First-principles data

Task: estimate the HSE03 result for a neutral Mg-on-Pd antisite in MgZrPdCu (F-43m) (32-atom cell).
Answer: DOS within ~0.4 eV of EF 0.564 states/eV per atom